Simulation summary

| Compound | Space group | Case | Method | Defect formation energy [eV] |
|---|---|---|---|---|
| GaAlNP | R3m, no. 160 | neutral aluminum-site vacancy, 28-atom cell, from the pure elements | MACE-MPA-0 (machine-learned potential) | 3.26 |